Calculations on a (10-11)-oriented surface of rhombohedral Pt4Rh (R-3m) (9.5 Å film) with DFT-PBEsol yield a surface energy γ of 2.27 J/m2.

Calculations on cadmium substituting for aluminum in tetragonal AlSr3O4F (I4/mcm) (1 in 4) with DFT-r2SCAN yield a lattice parameter a of 6.790 Å, a lattice parameter c of 11.46 Å, an average distance from the impurity site to the 4 nearest atoms of 2.097 Å and a volumetric strain based on volume per atom of 3.373 %.

With DFT (LDA), we obtain for tetragonal Ag2CaGeSi (I4mm) (remark: doubtful: it includes the strain energy of another functional's geometry) an E_form of -0.36 eV atom⁻¹.

With PET-OMat-S (machine-learned potential), we obtain for a (010)-oriented surface of monoclinic ordered In0.2Ga0.6Al0.2P (Cm) (7.8 Å film) a surface energy γ of 0.71 J/m2.

Calculations on S substituting for F (3-fold site) in KCd2F5 (Immm) (1 in 20) with PBEsol0 yield a calculated energy separation between the highest filled and lowest empty states of 2.703 eV, a M_tot per cell of 1 Bohr magnetons and a highest spin moment of any atom of 0.640 Bohr magnetons.

Calculations on a (100)-oriented surface of tetragonal ZnHfMg (P4/nmm) (4.8 Å film) with BEEF-vdW yield a surface energy γ of 1.35 J/m2.

Calculations on tetragonal CrHf4N4 (I4/m) with SevenNet-l3i5 (machine-learned potential) yield a cell volume per atom of 12.3 Å³/atom.

Calculations on a (101)-oriented surface of tetragonal GaRhSr (P4/nmm) (15.0 Å film) with DFT-HSE06 (remark: doubtful: it includes the strain energy of another functional's geometry) yield a surface energy γ of 1.03 J/m2.

With vdW-DF2, we obtain for monoclinic Hf4In2ScN7 (C2/m) a density of states N(E) averaged over approximately EF ± 0.4 eV of 0.176 states/eV per atom.

Calculations on rhombohedral NiFe3 (R-3m) with r2SCAN+rVV10 yield a density of states N(E) averaged over approximately EF ± 0.2 eV of 0.541 states/eV per atom, an average vF of 4.752 10⁵ m/s, a spin polarization near EF of -51.31 % and a highest spin moment of any atom of 2.852 Bohr magnetons.

With DFT-r2SCAN, we obtain for a neutral Zr vacancy in Sc4ZrN4 (I4/m) (36-atom cell) a density of states N(E) averaged over approximately EF ± 0.4 eV of 0.335 states/eV per atom.

Calculations on Cd substituting for In in InB4P5 (Imm2) (1 in 5) with OFR2 yield a density of states N(E) averaged over approximately EF ± 0.4 eV of 0.090 states/eV per atom.